Simulation summary

| Compound | Space group | Theory | Magnetization M [Bohr magnetons per atom] |
|---|---|---|---|
| Heusler Ni2MnGe | Fm-3m | r2SCAN+rVV10 | 1.1 |